NbAs (I4₁md), Ti_{Nb} defect, 1 in every 18 substituted
functional: DFT-PBEsol
lattice constant a: 3.434 Å
lattice constant c: 11.62 Å
mean distance from the doped site to its 6 nearest neighbours: 2.583 Å
change in volume per atom: -0.134 %

MgSiP₂(010) slab (Pna2₁), 12.1 Å thick film
functional: DFT (LDA)
ionization potential: 5.6 eV

PtNiGeSi (Pmc21), (010) surface, 11.8 Å film
functional: DFT-PBEsol
work function: 4.8 eV

Sb₂Se₃ (Pnma), Cl_{Se} defect (3-fold site), 1 in every 24 substituted
functional: PET-OMAD-S+D3(BJ) (machine-learned potential)
substitution energy: -0.7 eV

TaMoC₂ (P-6m2)
functional: DFT-PBEsol
elastic Debye temperature: 606.4 K

SnSeS, (110)-oriented film, slab thickness ca. 8 Å, Miller indices {100} referred to the underlying cubic lattice
functional: DFT-r2SCAN
ionization potential: 6.0 eV

InGa₅N₆ (R3), v_{Ga}⁰ defect (site 2 of 3), 24-atom cell, μi = μi(pure element)
functional: DFT-PBEsol
formation energy: 7.6 eV

ScBi₂SbTe₆ (Cm), Bi_{Te}⁰ defect (site 1 of 6), supercell of 30 atoms
functional: DFT-r2SCAN
remark: doubtful: the moment doesn't fit the electron count, so bands are partly filled on this k-mesh
net spin moment of the cell: 0.761 μB
largest spin moment on one atom: 0.065 μB

Ti₂Sn₂S₇Se (Cm), free-standing 2D crystal, 1-layer slab
functional: PBE+D3(BJ)
cleavage energy: 0.4 J/m²

Al5PAs2Sb2 (Cm)
functional: DFT-PBE
lattice constant a: 13.76 Å
lattice constant b: 4.159 Å
lattice constant c: 10.19 Å

HfZrTiN₃(010) slab (Imm2), 6.7 Å thick film
functional: DFT-r2SCAN
surface energy: 1.6 J/m²

HgZn₃S₄ (P-4m2), Bi_{S} defect (next to 4 Zn), +1.2% biaxial strain in the (001) plane (indexed on the ordered cell), 1 in 16
functional: HSE06+D3(BJ)
remark: doubtful
net spin moment of the cell: 1 μB

Li2TaNbO6 (R3)
functional: PBE0
theoretical widest gap near the Fermi level: 5.774 eV
theoretical gap between filled and empty levels: 5.774 eV

Ca2N (R-3m), (11-20) surface, 3.6 Å film
functional: PET-OMAD-S (machine-learned potential)
surface energy: 0.5 J/m²

MgCd2Cl6 (P-31m), sheet, 2 layers
functional: WC+SOC
remark: doubtful
hole mass (harmonic mean over directions): 1.367 m_e

Au₅CuSn₆ (C2/m), Cd_{Au} defect (site 1 of 3), 1 in every 15 substituted
functional: PBE+D3
remark: doubtful: it includes the strain energy of another functional's geometry
substitution energy: 0.4 eV

Si₄CGe₃ (Pm), B_{C} defect (site 2 of 2), 1 in every 4 substituted
functional: DFT-PBEsol
remark: doubtful: it includes the strain energy of another functional's geometry
substitution energy: -0.9 eV

Mg₄Ag₅Cd(110) slab (P4/mmm), 7.1 Å thick film
functional: DFT-PBE
density of states within about 0.2 eV of the Fermi level: 0.365 states/eV per atom

TiMnGa₂(110) slab (Pmmm), 8.8 Å thick film
functional: DFT-PBE
remark: doubtful
density of states within about 0.2 eV of the Fermi level: 0.844 states/eV per atom
spin polarisation near the Fermi level: -7.37 %
largest spin moment on one atom: 2.845 μB

TiO2-II (Pbcn), (010) surface, 10.9 Å film
functional: DFT-PBE
remark: doubtful: it includes the strain energy of another functional's geometry
surface energy: 0.7 J/m²
experiment: TiO2 (rutile, P42/mnm): mean surface energy 2.2 J/m² (calorimetry)

Sc₂InAl₃N₆(10-10) slab (P31m), 9.8 Å thick film
functional: DFT (LDA)
ionization potential: 4.6 eV

In₃Ga₂AlP₆(100) slab (C2), 18.0 Å thick film
functional: DFT-r2SCAN
theoretical smallest direct gap: 1.547 eV

Pb₄HfSnSb₂O₁₃ (Cm)
functional: DFT-PBEsol
mean electron effective mass: 0.31 electron masses

YAlSi (Cmcm)
functional: AM05
density of states within about 0.2 eV of the Fermi level: 0.279 states/eV per atom

CrFeO₃ (R-3), Fe_{Cr}⁰ defect, supercell of 40 atoms
functional: DFT-PBE
remark: doubtful: the cell isn't fully relaxed
net spin moment of the cell: 14 μB
largest spin moment on one atom: 3.769 μB

Hf5C4N (R-3m), neutral O interstitial, 30-atom cell
functional: DFT-PBEsol
density of states within about 0.4 eV of the Fermi level: 0.173 states/eV per atom

W₂Mo(010) slab (Fmmm), 11.1 Å thick film
functional: DFT-PBE
density of states within about 0.2 eV of the Fermi level: 0.680 states/eV per atom

Zn₃SSe₂(100) slab (Cmc2₁), 5.9 Å thick film
functional: rSCAN
electron affinity: 3.4 eV

HfZr₂SiO₈ (I-4), v_{O}⁰ defect (4-fold site), supercell of 24 atoms
functional: PBE0@PBE
theoretical widest gap near the Fermi level: 4.199 eV
theoretical gap between filled and empty levels: 4.199 eV

BaSnF4 (P4/nmm), sheet, 1 layer
functional: HSE06@PBE
ionization potential: 6.4 eV

KYOS (Pmm2), Y_{K}⁰ defect, 32-atom cell, μi = μi(pure element)
functional: vdW-DF-cx
remark: doubtful: it includes the strain energy of another functional's geometry
formation energy: -0.1 eV

PtPdGeSi(100) slab (Pmn2₁), 7.2 Å thick film
functional: DFT-r2SCAN
remark: doubtful: it includes the strain energy of another functional's geometry
surface energy: 1.4 J/m²